Calculated properties

With r2SCAN, we obtain for Ca₂NbO₄Br (Pbcm) a theoretical density of 3.90 g/cm3, a formation energy with respect to competing phases of 50 meV atom⁻¹ and an energy of cohesion of 5.92 eV/atom.
Calculations on Ni₅SiB (P4/mmm) with r2SCAN yield a theoretical density of 7.95 g/cm3, a formation energy with respect to competing phases of 30 meV atom⁻¹, an energy of cohesion of 5.22 eV/atom and a density of states at the Fermi level of 0.69 per eV per atom.
With r2SCAN+rVV10, we obtain for MnSeO3 (Pnma) a theoretical density of 4.99 g/cm3, a formation energy with respect to competing phases of 110 meV atom⁻¹ and an energy of cohesion of 4.33 eV/atom.
With r2SCAN, we obtain for Pr2Pt5Cu5 (Pmmm) a theoretical density of 13.00 g/cm3, a formation energy with respect to competing phases of -16 meV atom⁻¹ and a density of states at the Fermi level of 0.41 per eV per atom.
Calculations on Y3Sc2Sb3 (P63/mcm) (no spin) with r2SCAN+rVV10 yield a theoretical density of 5.93 g/cm3, an energy of cohesion of 4.81 eV/atom and a density of states at the Fermi level of 0.92 per eV per atom.
Calculations on Y₅Pt₃ (C2/c) with r2SCAN yield a theoretical density of 8.83 g/cm3, a formation energy with respect to competing phases of 33 meV atom⁻¹, an energy of cohesion of 5.76 eV/atom and a density of states at the Fermi level of 0.86 per eV per atom.
With r2SCAN, we obtain for Hf₃Al₃N (Fd3̄m) a theoretical density of 9.41 g/cm3, a formation energy with respect to competing phases of 37 meV atom⁻¹, an energy of cohesion of 5.82 eV/atom and a density of states at the Fermi level of 0.41 per eV per atom.
With r2SCAN+U, we obtain for Cs₃EuCu₄(SO₄)₈ (P1) a theoretical density of 3.77 g/cm3.
Calculations on Zn₃O(SO₄)₂ (P2₁/m) with r2SCAN yield a theoretical density of 3.89 g/cm3, a formation energy with respect to competing phases of 6 meV atom⁻¹ and an energy of cohesion of 4.13 eV/atom.
With r2SCAN+rVV10, we obtain for HgZn₃Te₄ (Pmn2₁) a theoretical density of 6.36 g/cm3, a formation energy with respect to competing phases of 9 meV atom⁻¹ and an energy of cohesion of 2.41 eV/atom.
Calculations on NiAl₅ (I4/mcm) with r2SCAN yield a theoretical density of 3.46 g/cm3, a formation energy with respect to competing phases of 26 meV atom⁻¹, an energy of cohesion of 4.02 eV/atom and a density of states at the Fermi level of 0.23 per eV per atom.
With r2SCAN, we obtain for Sn₂SiO₆ (C2/c) a theoretical density of 3.88 g/cm3, a formation energy with respect to competing phases of 261 meV atom⁻¹ and an energy of cohesion of 5.13 eV/atom.